Ga4Co2Zr3 (space group C2/m) by MACE-MPA-0 (machine-learned potential) => shear modulus (Hill average) 60.37 GPa, Young's modulus (Hill average) 154.7 GPa, Poisson's ratio (Hill average) 0.281, longitudinal speed of sound in a polycrystal 5.209 km/s, transverse speed of sound in a polycrystal 2.873 km/s, elastic Debye temperature 371.4 K